DFT results

r2SCAN meta-GGA predicts that rhombohedral La2YB6 in R-3m has a volume of 13.4 Å³ per atom.
r2SCAN meta-GGA gives Cs_Ba (site 1 of 2) in trigonal Ba3InSb2O9 in P-3m1 (16.7% Cs) a lattice constant a of 5.898 Å, a lattice constant c of 7.176 Å, a mean distance from the doped site to its 12 nearest neighbours of 2.985 Å and a change in volume per atom of -1.288 %.
GGA-PBEsol predicts that a neutral Zn vacancy (next to 2 Sc, 4 Y and 8 Zn) in YScZn6 in P4/mmm (32-atom cell, from the pure elements) has a formation energy of 1.86 eV.
HSE06 hybrid DFT predicts that Se_Br (site 2 of 2) in monoclinic Rb2TaF2Br4 in C2/m (1 in 16) has a density of states within about 0.4 eV of the Fermi level of 0.227 states/eV per atom.
When undoped AlPO4 (phase not stated) is measured, the optical gap is 8.1 eV. B3LYP gives a neutral Al vacancy in AlPO4 in Cmcm (48-atom cell) (remark: doubtful: the moment doesn't fit the electron count, so bands are partly filled on this k-mesh) a theoretical widest gap near the Fermi level of 5.447 eV, a theoretical gap between filled and empty levels of 0.000 eV, a net spin moment of the cell of 1.5 μB and a largest spin moment on one atom of 0.599 μB.
DFT-LDA gives a sheet of WO2F2 in Cc (2 layers) an electron affinity of 6.82 eV.
HSE06 hybrid DFT gives Nb substituting for Ti (next to 10 Au) in Ti3Au5 in P4/mmm (16.7% Nb) (remark: doubtful: the run may have ended in a false, metastable or unconverged electronic or spin state) a density of states within about 0.4 eV of the Fermi level of 0.345 states/eV per atom, a spin polarisation near the Fermi level of 11.69 %, a net spin moment of the cell of 4.371 μB and a largest spin moment on one atom of 0.946 μB.
r²SCAN+rVV10 gives Cr_Zn in stannite-type CZGS (1 in 5) a net spin moment of the cell of 4 μB and a largest spin moment on one atom of 3.422 μB.
r2SCAN meta-GGA predicts that orthorhombic CaY2Au2CuIn3 in Amm2 has a density of states within about 0.2 eV of the Fermi level of 0.375 states/eV per atom.
r2SCAN meta-GGA predicts that neutral v_Al (site 3 of 4) in trigonal GaAlP2 in P3m1 (48-atom cell, from the pure elements) has a formation energy of 5.39 eV.
MS-PBEl predicts that a (010) thin film of TiIr (about 8 Å thick ({110} on the underlying tetragonal axes)) has a work function of 4.32 eV.
HSE12 gives the (010) surface of Mg2HgS3 in Fdd2 (12.1 Å film) an electron affinity of 3.69 eV.
r2SCAN meta-GGA gives Ti_Bi in rhombohedral BiAlO3 (1 in 8) a theoretical widest gap near the Fermi level of 2.123 eV and a theoretical gap between filled and empty levels of 0.940 eV.
HSE06 hybrid DFT predicts that neutral v_Ir in tetragonal ZrTiFe2Ir2Al2 in P-4m2 (32-atom cell) (remark: doubtful: a missing or small moment may come from starting with too little spin, or none) has a theoretical gap between filled and empty levels of 0.000 eV.
r2SCAN meta-GGA gives Cr_Ge (site 2 of 2) in trigonal germanium(IV) nitride (Ge3N4) in P31c (1 in 12) a lattice constant a of 8.232 Å, a lattice constant c of 5.940 Å, a mean distance from the doped site to its 4 nearest neighbours of 1.840 Å and a change in volume per atom of 0.354 %.
GGA-PBEsol predicts that neutral v_Ag (site 4 of 7) in orthorhombic MgAg14Al in Amm2 (32-atom cell) has a mean outward shift of the defect site's first shell of neighbours of -0.033 Å and a largest shift of a host atom of 0.070 Å.
DFT-LDA gives the (100) surface of orthorhombic barium trisulfide (BaS3) in Aea2 (10.3 Å film) an electron affinity of 3.46 eV.
optB88-vdW gives the (100) surface of YMn4Si2 in Cmmm (9.6 Å film) (remark: doubtful: it includes the strain energy of another functional's geometry) a surface energy of 2.70 J/m².
r²SCAN+SOC gives a neutral Au vacancy in LaPdAuAg in R3m (32-atom cell, from the pure elements) (remark: doubtful: it includes the strain energy of another functional's geometry) a formation energy of 1.32 eV.
optB86b-vdW gives In_Sb in cubic Yb4Rh7Sb6 in Im-3m (1 in 24) a density of states within about 0.4 eV of the Fermi level of 0.403 states/eV per atom.
HSE12s+SOC predicts that the (110) surface of monoclinic CaMgAuIn in C2/m (8.2 Å film) has a theoretical band gap of 0.00 eV.
DD-RSH-CAM gives Cs2Sn2O3 in R-3m a theoretical widest gap near the Fermi level of 2.510 eV and a theoretical gap between filled and empty levels of 2.510 eV.
GGA-PBEsol predicts that tetragonal VNi6Si in P4/mmm has a shear modulus (Hill average) of 112.9 GPa, a Young's modulus (Hill average) of 293.0 GPa, an elastic constant C11 of 345.9 GPa, an elastic constant C12 of 185.9 GPa, an elastic constant C13 of 191.8 GPa and an elastic constant C33 of 336.9 GPa.
PET-OMAD-S (machine-learned potential) predicts that monoclinic In4HgTe3 in P2/c (remark: without LO-TO splitting) has a highest zone-center phonon frequency of 121 cm⁻¹.
SOGGA predicts that trigonal La3CuAl3Si2 in P31m has a density of states within about 0.4 eV of the Fermi level of 0.474 states/eV per atom.
GGA-PBEsol predicts that monoclinic VNi5 in C2/m has a density of states within about 0.2 eV of the Fermi level of 1.040 states/eV per atom, a shear modulus (Hill average) of 105.5 GPa, a Young's modulus (Hill average) of 275.9 GPa, a Poisson's ratio (Hill average) of 0.308, a longitudinal speed of sound in a polycrystal of 6.506 km/s and a transverse speed of sound in a polycrystal of 3.427 km/s.
DFT-LDA gives the (100) surface of tetragonal GaAl4N5 in I-4 (7.0 Å film) an ionization potential of 5.91 eV.
mBEEF gives orthorhombic Ru4IrPtNi2Al8 in Fmm2 a density of states within about 0.4 eV of the Fermi level of 0.242 states/eV per atom and an energy of mixing from Ru2PtNiAl4 and Ru2IrNiAl4 in the Pmm2 structure of 0.962 meV/atom.
r2SCAN meta-GGA predicts that Pb_Al (site 4 of 4) in tetragonal Ta2NbAl9 in I4/mmm (1 in 36) has a lattice constant a of 3.856 Å, a lattice constant c of 25.68 Å, a mean distance from the doped site to its 12 nearest neighbours of 2.906 Å and a change in volume per atom of 1.450 %.
WC gives the (111) surface of Mn3Rh in Pm-3m (8.2 Å film) a density of states within about 0.2 eV of the Fermi level of 1.349 states/eV per atom.
GGA-PBEsol gives a (101) film of TaIr (about 11 Å thick ({210} on the underlying cubic axes)) a lattice constant a of 3.890 Å, a lattice constant b of 9.165 Å, a mean distance to the nearest neighbour of 2.679 Å and a height between the outermost atoms of 9.293 Å.
GGA-PBEsol gives Ga_In in orthorhombic Ca5Cu2In in Fmmm (1 in 4) a lattice constant a of 10.98 Å, a lattice constant b of 11.00 Å, a lattice constant c of 14.49 Å, a mean distance from the doped site to its 10 nearest neighbours of 3.321 Å and a change in volume per atom of -1.073 %.